Calculated properties

LAK gives PbCd$_2$SnSe$_4$ (Pmmm) (remark: doubtful: it includes the strain energy of another functional's geometry) a formation energy of -0.53 eV per atom.